Computed values

SiO2 on Si0.75Ge0.25(110) with the in-plane lattice parameter of the Si0.75Ge0.25 fixed to that of Si, Si dangling bond (backed by three Si, a centre of the Pb family) near the interface, in the Si0.75Ge0.25, 1.0 Å away from interface 1; r2SCAN (remark: one site in one model; shallow levels aren't counted); stable charge with the Fermi level at the VBM of Si0.75Ge0.25: 0.00 e; stable charge with the Fermi level at the CBM of Si0.75Ge0.25: -1 e
silicon dangling bond backed by one germanium, one oxygen and one silicon atom near the interface of HfO2/SiO2 on Si0.75Ge0.25(001) strained to the silicon lattice, 0.6 Å into Si0.75Ge0.25 from interface 1 (top (001) face of Si0.75Ge0.25, in contact with SiO2); HISS (remark: one site in one model; shallow levels aren't counted); stable charge with the Fermi level at the VBM of Si0.75Ge0.25: 1 e; stable charge with the Fermi level at the CBM of Si0.75Ge0.25: 0.00 e
Si vacancy (V_Si) near the interface of a coherent Si0.75Ge0.25 film on Si(001), distance from interface 1 into Si0.75Ge0.25 = 4.8 Å, 4 bonds to Si; r2SCAN (remark: one site in one model; shallow levels aren't counted; a nearby site is lower; a lower state of another sort isn't counted; includes a wider rearrangement of the stack); stable charge with the Fermi level at the VBM of Si0.75Ge0.25: 0.00 e; stable charge with the Fermi level at the CBM of Si0.75Ge0.25: -2 e